First-principles data

Formula  Method  Remark  Ideal brittle fracture energy of the perfect lattice on the GB planes [J/m2]
hcp Zr (22$\bar{4}$3)[1$\bar{1}$00] symmetric tilt grain boundary  r2SCAN  not checked against measurements  3.71